Computed values

Task: estimate the MACE-MPA-0 (machine-learned potential) result for MoReTe$_4$ (P$\bar{6}$m2, #187) (remark: doubtful: it includes the strain energy of another functional's geometry).
Answer: ΔE$_f$ -0.04 eV atom⁻¹

Task: estimate the MACE-MPA-0 (machine-learned potential) result for B5NP4 (R3m).
Answer: ΔE$_f$ -0.29 eV atom⁻¹

Q: What does LDA give for hexagonal ZnS (started as wurtzite)?
A: The ΔE$_f$ is -0.87 eV atom⁻¹.
Experimentally, ZnS (zincblende, F-43m) has a formation enthalpy of -205 kJ/mol (298 K).

Q: What does PET-OMat-S (machine-learned potential) give for Pb5Si3C2 (Cm)?
A: The ΔE$_f$ is 0.47 eV atom⁻¹.

Q: What does GGA-PBEsol give for TiRuCN (R3m, #160)?
A: The ΔE$_f$ is -0.49 eV atom⁻¹.

Task: estimate the PET-OMAD-S+D3(BJ) (machine-learned potential) result for ordered InSe$_{0.25}$S$_{0.75}$ (Pm, #6).
Answer: ΔE$_f$ -0.59 eV atom⁻¹

Q: What does LAK give for HfCo$_2$NiSi$_4$ (Pm, #6) (remark: doubtful: it includes the strain energy of another functional's geometry)?
A: The ΔE$_f$ is -0.17 eV atom⁻¹.

Q: What does r²SCAN give for Ba$_2$Zr$_2$Hf$_3$O$_{12}$ (R$\bar{3}$, #148) (remark: doubtful: it includes the strain energy of another functional's geometry)?
A: The ΔE$_f$ is -3.68 eV atom⁻¹.

Q: What does GGA-PBEsol give for ordered GaSb$_{0.75}$P$_{0.25}$ (P$\bar{4}$3m, #215)?
A: The ΔE$_f$ is -0.14 eV atom⁻¹.

Q: What does PET-OMat-S (machine-learned potential) give for IrPdGe$_2$ (P2$_1$, #4)?
A: The ΔE$_f$ is -0.25 eV atom⁻¹.

Q: What does GGA-PBE give for Pb2HgS2Te (I4mm)?
A: The ΔE$_f$ is -0.22 eV atom⁻¹.

Q: What does rev-vdW-DF2 give for ordered Sc$_{0.75}$Ga$_{0.25}$N (P2$_1$/m, #11) (remark: doubtful: it includes the strain energy of another functional's geometry)?
A: The ΔE$_f$ is -1.61 eV atom⁻¹.

Q: What does LDA give for Ta$_2$Ru$_2$Ni$_3$Si$_8$ (R3m, #160) (remark: doubtful: it includes the strain energy of another functional's geometry)?
A: The ΔE$_f$ is -0.35 eV atom⁻¹.

Q: What does LAK give for RbV$_2$O$_5$ (Pmmn, #59) (remark: doubtful: it includes the strain energy of another functional's geometry)?
A: The ΔE$_f$ is -2.65 eV atom⁻¹.

Task: estimate the r²SCAN result for YPt$_2$PbP (P4/nmm, #129).
Answer: ΔE$_f$ -0.72 eV atom⁻¹

Task: estimate the r²SCAN result for Ta$_3$Mo$_2$VC$_6$ (Pm, #6) (remark: doubtful: it includes the strain energy of another functional's geometry).
Answer: ΔE$_f$ -0.42 eV atom⁻¹